When the (100) surface of TiAl in P4/nmm (9.8 Å film) is calculated with DFT-LDA (remark: doubtful: it includes the strain energy of another functional's geometry), the surface energy per unit area is 1.84 J/m².

When the (11-20) surface of B4N2AsP in R3m (7.4 Å film) is calculated with SevenNet-0 (machine-learned potential), the surface energy per unit area is -0.16 J/m².

When the (110) surface of zinc-blende BeS in F-43m (5.2 Å film) is calculated with WC (remark: doubtful: it includes the strain energy of another functional's geometry), the surface energy per unit area is 0.97 J/m².

We ran GGA-PBE on a (110)-oriented GeSiO$_4$ surface in I4$_1$md (8.6 Å thick film) (remark: doubtful: it includes the strain energy of another functional's geometry) and found that its surface energy per unit area is 0.81 J/m².

When a (100)-oriented R-niobia surface (6.4 Å thick film) is calculated with MACE-MPA-0 (machine-learned potential), the surface energy per unit area is 0.71 J/m².

When a (010)-oriented dicopper tin trisulfide surface in Cc (17.2 Å thick film) is calculated with r²SCAN+rVV10 (remark: doubtful: it includes the strain energy of another functional's geometry), the surface energy per unit area is 0.66 J/m².

When a (11$\bar{2}$0)-oriented Na$_6$SiTe surface in P$\bar{6}$m2 (13.3 Å thick film) is calculated with PET-OMat-S (machine-learned potential), the surface energy per unit area is 0.25 J/m².

We ran GGA-PBEsol on the (010) surface of ZrTiSi2 in Pmc21 (5.2 Å film) (remark: doubtful: it includes the strain energy of another functional's geometry) and found that its surface energy per unit area is 2.50 J/m².

We ran PET-OMAD-S (machine-learned potential) on a (010)-oriented Al$_2$CuAg surface in Cm (5.9 Å thick film) and found that its surface energy per unit area is 1.21 J/m².

We ran GGA-PBE on a (100)-oriented NiCoGeSi surface in P2$_1$ (4.6 Å thick film) and found that its surface energy per unit area is 0.94 J/m².

We ran revPBE on the (100) surface of Cd2ZnS3 in C2 (18.0 Å film) (remark: doubtful: it includes the strain energy of another functional's geometry) and found that its surface energy per unit area is 0.36 J/m².

We ran PET-OMAD-S (machine-learned potential) on the (100) surface of In3As2Sb in I-4m2 (4.4 Å film) and found that its surface energy per unit area is 0.42 J/m².